Computed values

With PET-MAD-S 1.6 (machine-learned potential), we obtain for trigonal TiKCsF$_6$ (space group P312) (remark: without LO-TO splitting) a highest optical phonon frequency at Γ of 571 cm^-1. With r2SCAN, we obtain for Na3Ag2AuF6 (space group C2/m) (remark: without LO-TO splitting) a highest optical phonon frequency at Γ of 516 cm^-1. With rev-vdW-DF2, we obtain for orthorhombic PdV (space group Pmma) (+1.5% axial strain in the [100] direction) (remark: without LO-TO splitting) a highest optical phonon frequency at Γ of 238 cm^-1. With HSE06, we obtain for orthorhombic PbSi$_4$C (space group Imm2) (remark: without LO-TO splitting) a highest optical phonon frequency at Γ of 669 cm^-1. With HSE06, we obtain for Li4GaBr5 (space group I4/m) (remark: without LO-TO splitting) a highest optical phonon frequency at Γ of 278 cm^-1. Calculations on tetragonal Ni$_2$LiP$_2$ (space group I4/mmm) ((001) plane strained biaxially by +4.5%, remaining dimensions unchanged) with PET-OMat-S (machine-learned potential) (remark: without LO-TO splitting) yield a highest optical phonon frequency at Γ of 400 cm^-1. Calculations on triclinic Hg$_4$Cd$_2$Se$_3$S$_3$ (space group P1) with PET-OMAD-S (machine-learned potential) (remark: without LO-TO splitting) yield a highest optical phonon frequency at Γ of 274 cm^-1. With PBEsol, we obtain for orthorhombic AlGaNSb (space group Pmc2$_1$) (remark: without LO-TO splitting) a highest optical phonon frequency at Γ of 719 cm^-1.